| crystal | space group | system | functional | remark | result |
|---|---|---|---|---|---|
| MgPb₄S₄Se | No. 44 | - | mBEEF | - | hole effective mass (harmonic mean over directions) 0.233 m₀ |
| AlIn₃O₆ | No. 8 | - | mBJ | - | hole effective mass (harmonic mean over directions) 1.592 m₀ |
| GeSiO₄ | No. 47 | - | r²SCAN | - | hole effective mass (harmonic mean over directions) 1.307 m₀ |
| KNaLiLaI₆ | No. 146 | - | PBEsol | doubtful | hole effective mass (harmonic mean over directions) 1.617 m₀ |
| Tl2LiAgIBrCl2 | Pmm2 | - | vdW-DF-C09 | - | hole effective mass (harmonic mean over directions) 0.444 m₀ |
| Ca₂MnBr₆ | No. 12 | - | HSE06 | doubtful | hole effective mass (harmonic mean over directions) 1.049 m₀ |
| Fr2NaAgS2 | C2/m | - | HSE06 | - | hole effective mass (harmonic mean over directions) 1.189 m₀ |
| HfZrTi2S8 | P-1 | - | rVV10 | doubtful: the gap is so narrow that the bands may be inverted | hole effective mass (harmonic mean over directions) 0.595 m₀ |
| Al5In3Se8 | Cm | - | rev-vdW-DF2 | - | hole effective mass (harmonic mean over directions) 0.306 m₀; InSe–AlSe mixing energy (P63/mmc endmembers as reference) -5.519 meV per atom |
| In₆AlGa₃P₁₀ | No. 5 | - | LDA | - | hole effective mass (harmonic mean over directions) 0.155 m₀ |
| Hf₂ZrTiPt₄S₁₆ | No. 12 | - | LDA | - | hole effective mass (harmonic mean over directions) 0.675 m₀ |
| Sr2ZnO2I2 | I4/mmm | sheet, 3 layers | r2SCAN+D3(BJ) | - | hole effective mass (harmonic mean over directions) 0.493 m₀ |
| ZnCN₂ (zinc carbodiimide) | No. 166 | - | vdW-DF2 | doubtful | hole effective mass (harmonic mean over directions) 0.968 m₀ |
| InSb₃S₆ | No. 11 | two-dimensional crystal, N = 2 layers | rVV10 | doubtful: the cells may differ in a second way, such as a distortion that only some of them made, so their differences needn't come from the stated change | hole effective mass (harmonic mean over directions) 0.701 m₀ |
| Zn₂GeSiAs₄ | No. 82 | - | PBEsol | - | hole effective mass (harmonic mean over directions) 0.110 m₀; G_Hill 41.91 GPa; polycrystalline Young's modulus (Hill) 105.2 GPa; second-order elastic constant C11 110.5 GPa; second-order elastic constant C12 51.73 GPa; second-order elastic constant C13 52.91 GPa |
| SrCaCo₄Ga₂B₂ | No. 5 | - | HSE06 | doubtful | hole effective mass (harmonic mean over directions) 0.516 m₀ |
| Cd₂Si₂As₃P | No. 5 | - | LDA | - | hole effective mass (harmonic mean over directions) 0.127 m₀ |
| MgGe₂I₆ | No. 12 | - | vdW-DF2 | - | hole effective mass (harmonic mean over directions) 0.904 m₀ |
| MgCd₂ZnTe₃S | No. 8 | - | SCAN+rVV10 | - | hole effective mass (harmonic mean over directions) 0.289 m₀; MgCd₂ZnTe₄–MgCd₂ZnS₄ mixing energy (P4̄2m endmembers as reference) 30.19 meV per atom |
| RaI₄ | No. 2 | - | PBEsol | - | hole effective mass (harmonic mean over directions) 0.991 m₀ |
| CdMg₂ZnTe₄ | No. 25 | - | HSE06 | - | hole effective mass (harmonic mean over directions) 0.327 m₀; CdZn₃Te₄–CdMg₃Te₄ mixing energy (Pmm2 endmembers as reference) 6.475 meV per atom |
| HfSe₂ (hafnium(IV) selenide) | No. 29 | - | LAK | - | hole effective mass (harmonic mean over directions) 0.312 m₀ |
| Li2RaGeTe2Se2 | Fmm2 | - | LAK | - | hole effective mass (harmonic mean over directions) 0.830 m₀ |
| ZnVO₃ | No. 63 | - | PBEsol | doubtful | hole effective mass (harmonic mean over directions) 8.426 m₀ |
| Te2As2S | R-3m | sheet, 3 layers | LDA | - | hole effective mass (harmonic mean over directions) 1.147 m₀ |
| Cs₃RbC₄O₄ | No. 38 | - | vdW-DF-C09 | doubtful | hole effective mass (harmonic mean over directions) 3.661 m₀ |
| Li₉Sb₂As | No. 71 | - | r²SCAN | - | hole effective mass (harmonic mean over directions) 0.321 m₀; frequency of the highest optical mode at Γ in the computed cell 433.4 1/cm; Li₃Sb–Li₃As mixing energy (Fm3̄m endmembers as reference) 5.297 meV per atom |
| HfMo₂O₈ (hafnium molybdate) | No. 164 | two-dimensional crystal, layer number N = 1 | MS0 | doubtful | hole effective mass (harmonic mean over directions) 5.781 m₀ |
| Mg₂MnI₃Br₃ | No. 1 | - | r2SCAN+rVV10 | doubtful | hole effective mass (harmonic mean over directions) 1.012 m₀ |
| WMoSe2Te2 | Cm | sheet, 2 layers | r2SCAN+D3(BJ) | doubtful | hole effective mass (harmonic mean over directions) 0.508 m₀ |
| Al2V2O7 | C2/c | - | r²SCAN | - | hole effective mass (harmonic mean over directions) 2.503 m₀; maximum local spin moment 0.830 μ_B |
| RbKAu₂ | No. 38 | - | r²SCAN | - | hole effective mass (harmonic mean over directions) 0.309 m₀ |